First-principles data

HSE06 hybrid DFT gives an O dangling bond (backed by one Ge) near the interface of GeO2 on Ge(110) (1.6 Å into the amorphous GeO2 from interface 1, Fermi level at the VBM of Ge, against H2 molecules) (remark: one site in one model; a nearby site is lower; a lower state of another sort isn't counted; not checked against measurements) a formation energy starting from the H-saturated site, charge state q = -1 of 2.05 eV.
r2SCAN meta-GGA predicts that a Sb_2O≡Ga• centre near the interface of Al2O3 on Ga-terminated GaSb(001) (0.0 Å into the GaSb from interface 1, the upper cation-terminated (001) face of GaSb against Al2O3, Fermi level at the VBM of GaSb, against H2 molecules) (remark: one site in one model; not checked against measurements) has a formation energy starting from the H-saturated site, charge state q = +1 of 0.47 eV, a formation energy starting from the H-saturated site, charge state q = 0 of 0.60 eV and a formation energy starting from the H-saturated site, charge state q = -1 of 0.73 eV.